DFT results

Calculations on BaGa2Ge2O8 (P21/c) with r2SCANh yield a formation energy per atom of -2.2 eV per atom.
Calculations on K₂PdSe₁₀ (Pbam, orthorhombic) with r2SCAN+rVV10 yield a formation energy per atom of -0.4 eV per atom.